Compound	System	Method	Remark	Segregation energy relative to a substitutional site in bulk NiSi (negative = favorable segregation) [eV]
Si-for-Ni substitution at the (111) twin interface in MnP-type NiSi	occupying an Ni lattice site 1.3 Å away from the interface plane, one antisite in 1.14 nm²	r2SCAN meta-GGA	not checked against measurements	-0.88